Simulation summary

DFT (PBEsol) gives a 2D slab of BiInSe₃ (ε_biax = +0.75% in plane) (remark: doubtful) an electron affinity of 4.72 eV.